DFT-PBEsol run on tetragonal Pd5Sr2P2 in No. 123, neutral vacant palladium site (12-fold site), 36-atom supercell, referenced to the pure elements finished: energy of formation = 1.02 eV
DFT (LDA) run on InGa3Sb4 in R3m, neutral Ga vacancy (site 6 of 6), 48-atom cell, from the pure elements (remark: doubtful: it includes the strain energy of another functional's geometry) finished: energy of formation = 1.98 eV
hybrid DFT (HSE06) run on tetragonal AlZrSc2C in No. 123, neutral vacant scandium site, 30-atom supercell, referenced to the pure elements (remark: doubtful: it includes the strain energy of another functional's geometry) finished: energy of formation = 3.74 eV
hybrid DFT (HSE06) run on hexagonal Cu3Ca2Ge in No. 194, neutral vacant copper site, 36-atom supercell, referenced to the pure elements (remark: doubtful: it includes the strain energy of another functional's geometry) finished: energy of formation = 0.82 eV
DFT-PBEsol run on Nb8RuAl3C4 in Imm2, neutral Ru interstitial, 32-atom cell, from the pure elements finished: energy of formation = 0.40 eV
DFT (r2SCAN) run on rhombohedral ordered BaGa0.5Al0.5 in No. 160, neutral vacant aluminum site, 28-atom supercell, referenced to the pure elements finished: energy of formation = 1.55 eV
SevenNet-0 (machine-learned potential) run on triclinic Ga3Zn8Sr3 in No. 2, neutral vacant strontium site (next to 4 Ga and 12 Zn), 28-atom supercell, referenced to the pure elements finished: energy of formation = 1.99 eV
DFT (r2SCAN) run on tetragonal In5CuS4Se4 in No. 111, neutral vacant selenium site, 28-atom supercell, referenced to the pure elements finished: energy of formation = 1.98 eV
DFT-PBEsol run on trigonal AlIn5N6 in No. 156, neutral aluminum-on-indium antisite defect (site 4 of 5), 36-atom supercell, referenced to the pure elements finished: energy of formation = -2.76 eV
PET-MAD-S 1.6 (machine-learned potential) run on tetragonal GaIr2Sr2Si in No. 99, neutral iridium-on-gallium antisite defect, 24-atom supercell, referenced to the pure elements finished: energy of formation = 1.90 eV
DFT (r2SCAN) run on MgCd2Se3 in Cm, neutral Se vacancy (site 6 of 6), 24-atom cell, from the pure elements finished: energy of formation = 3.23 eV
SCAN run on tetragonal AlAg2CaS4 in No. 121, neutral vacant silver site, 32-atom supercell, referenced to the pure elements (remark: doubtful: it includes the strain energy of another functional's geometry) finished: energy of formation = 0.70 eV
DFT-PBEsol run on triclinic CrMo6TiN8 in No. 2, neutral interstitial carbon atom, 32-atom supercell, referenced to the pure elements (remark: doubtful: it relaxed to a cell whose proportions differ from the given one's by over 8%) finished: energy of formation = 3.75 eV
SOGGA run on trigonal ordered PtS0.8Se0.6Te0.6 in No. 156, neutral selenium-on-platinum antisite defect (site 1 of 5), 45-atom supercell, referenced to the pure elements (remark: doubtful: it includes the strain energy of another functional's geometry) finished: energy of formation = 1.40 eV
DFT (r2SCAN) run on PtPdSi in P4/nmm, neutral Pd vacancy, 24-atom cell, from the pure elements finished: energy of formation = 1.59 eV
vdW-DF2 run on monoclinic Ni3Pt2B2 in No. 12, neutral vacant boron site, 35-atom supercell, referenced to the pure elements (remark: doubtful: it includes the strain energy of another functional's geometry) finished: energy of formation = -0.12 eV
DFT-PBEsol run on cubic Ga4AsBi3 in No. 215, neutral vacant arsenic site, 32-atom supercell, referenced to the pure elements finished: energy of formation = 2.13 eV
r²SCAN+D3(BJ)-ATM run on rhombohedral Zn3HgCd3S7 in No. 160, neutral interstitial fluorine atom, 42-atom supercell, referenced to the pure elements (remark: doubtful: it includes the strain energy of another functional's geometry) finished: energy of formation = -1.89 eV
hybrid DFT (HSE06) run on orthorhombic ordered CdS0.5Se0.5 in No. 25, neutral vacant selenium site (site 1 of 3), 32-atom supercell, referenced to the pure elements (remark: doubtful: it includes the strain energy of another functional's geometry) finished: energy of formation = 2.96 eV
DFT-PBEsol run on tetragonal Bi2YbO4Br in No. 123, neutral bismuth-on-ytterbium antisite defect, 32-atom supercell, referenced to the pure elements (remark: doubtful: the result may have an error that comes from the set-up or the analysis) finished: energy of formation = 2.48 eV
MS0 run on hexagonal TiZrCSe in No. 186, neutral titanium-on-zirconium antisite defect, 32-atom supercell, referenced to the pure elements (remark: doubtful: it includes the strain energy of another functional's geometry) finished: energy of formation = 0.48 eV
HSE06+D3(BJ) run on monoclinic PdPt5Se12 in No. 12, neutral vacant platinum site (site 2 of 3), 36-atom supercell, referenced to the pure elements (remark: doubtful: it includes the strain energy of another functional's geometry) finished: energy of formation = 3.53 eV
r²SCAN+rVV10 run on tetragonal PdPt2V in No. 123, neutral vanadium-on-palladium antisite defect, 32-atom supercell, referenced to the pure elements finished: energy of formation = -0.67 eV
DFT (LDA) run on trigonal ordered Ga0.5Al0.5Se0.875S0.125 in No. 156, neutral vacant gallium site (site 4 of 4), 48-atom supercell, referenced to the pure elements (remark: doubtful: it includes the strain energy of another functional's geometry) finished: energy of formation = 1.83 eV
hybrid DFT (HSE06) run on monoclinic GaIn5As3Sb3 in No. 8, neutral vacant indium site (site 4 of 5), 36-atom supercell, referenced to the pure elements (remark: doubtful: it includes the strain energy of another functional's geometry) finished: energy of formation = 3.16 eV
DFT (r2SCAN) run on rhombohedral Al4Ga3P6As in No. 160, neutral gallium-on-aluminum antisite defect (site 3 of 4), 56-atom supercell, referenced to the pure elements finished: energy of formation = 0.46 eV
DFT-PBEsol run on hexagonal Ga3Pd2Sr in No. 191, neutral vacant gallium site, 36-atom supercell, referenced to the pure elements finished: energy of formation = 1.43 eV
DFT-PBEsol run on tetragonal Bi4GaCa2 in No. 139, neutral gallium-on-bismuth antisite defect, 28-atom supercell, referenced to the pure elements finished: energy of formation = 0.56 eV
PET-OMat-S (machine-learned potential) run on tetragonal AlZr2Mg in No. 123, neutral aluminum-on-magnesium antisite defect, 36-atom supercell, referenced to the pure elements finished: energy of formation = -0.60 eV
PET-OMat-S (machine-learned potential) run on ScAlN2 in Pmc21, neutral N vacancy (4-fold site), 32-atom cell, from the pure elements (remark: doubtful: it relaxed to a cell whose proportions differ from the given one's by over 8%) finished: energy of formation = 3.53 eV
hybrid DFT (HSE06) run on orthorhombic RhIr3Nb4 in No. 47, neutral interstitial boron atom, 32-atom supercell, referenced to the pure elements (remark: doubtful: it includes the strain energy of another functional's geometry) finished: energy of formation = -0.34 eV
DFT-PBEsol run on orthorhombic Zn2Cu5Au in No. 55, neutral vacant zinc site, 32-atom supercell, referenced to the pure elements finished: energy of formation = 1.36 eV